Calculated properties

Q: What does GGA-PBEsol give for monoclinic Hf3Zr2TiC4N2 (P2_1/m, monoclinic)?
A: The density is 9.91 g/cm³, the energy above competing phases is 38 meV/atom and the states at Fermi level is 0.23 per eV per atom.

Task: estimate the HSE06 result for orthorhombic Mo3O8 (Cmmm, orthorhombic).
Answer: density 4.79 g/cm³

Task: estimate the r²SCAN result for PtS-type platinous oxide.
Answer: density 13.60 g/cm³, energy above competing phases 103 meV/atom and cohesive energy 4.63 eV/atom
In the lab, it shows a density of 14.1 g/cm³.

Task: estimate the r²SCAN result for orthorhombic Ac2CdO4 (Pbca, orthorhombic).
Answer: density 8.53 g/cm³, energy above competing phases 71 meV/atom and cohesive energy 5.63 eV/atom

Task: estimate the r²SCAN result for sulvanite-type copper vanadium selenide.
Answer: density 5.32 g/cm³, energy above competing phases -124 meV/atom and cohesive energy 3.88 eV/atom

Task: estimate the r²SCAN result for trigonal Hf32CuC28S8 (P-3m1, trigonal).
Answer: density 11.08 g/cm³, energy above competing phases 42 meV/atom, cohesive energy 7.64 eV/atom and states at Fermi level 0.12 per eV per atom

Q: What does r2SCAN+U+rVV10 give for triclinic Pb2Mn5O12 (P-1, triclinic)?
A: The density is 5.93 g/cm³ and the energy above competing phases is 25 meV/atom.

Q: What does r²SCAN give for orthorhombic Ag7BiCu8Al16S32 (Cmm2, orthorhombic)?
A: The density is 3.81 g/cm³, the energy above competing phases is 85 meV/atom and the cohesive energy is 4.07 eV/atom.

Task: estimate the r²SCAN result for orthorhombic Ba2ZnHfO5 (Imma, orthorhombic).
Answer: density 7.19 g/cm³, energy above competing phases 40 meV/atom and cohesive energy 5.90 eV/atom

Q: What does r²SCAN give for monoclinic KNaBiCu4O8 (Pc, monoclinic)?
A: The density is 5.36 g/cm³, the cohesive energy is 3.84 eV/atom and the states at Fermi level is 0.121 per eV per atom.

Q: What does r²SCAN give for tetragonal V3Re2Os2Al (I4/mmm, tetragonal)?
A: The density is 14.15 g/cm³, the energy above competing phases is 42 meV/atom, the cohesive energy is 6.58 eV/atom and the states at Fermi level is 0.29 per eV per atom.

Task: estimate the r²SCAN result for tetragonal KHg4In2 (I4/mmm, tetragonal).
Answer: density 9.26 g/cm³, energy above competing phases 46 meV/atom, cohesive energy 1.21 eV/atom and states at Fermi level 0.34 per eV per atom